Task: estimate the r2SCAN+rVV10 result for a surface In atom (bonded to 4 O, and to 2 F of the adsorbate; 1.2 Å below the adsorbate-free surface's top heavy atom) beside reacted ClF3 (split into ClF2O (with O from the slab, on In) and F (on In)) on amorphous InGaZnO₄ with 6.9 OH groups/nm² (coverage 0.86 per nm²) (remark: one small patch, and a learned potential made the glass; the surface is metastable, as it has a lower form; other products may be lower).
Answer: shortest In–O bond length 2.05 Å, length of the longest indium–oxygen bond 2.41 Å, shortest surface–adsorbate In–F distance 2.09 Å and largest In(surface)–F(adsorbate) bond distance 2.15 Å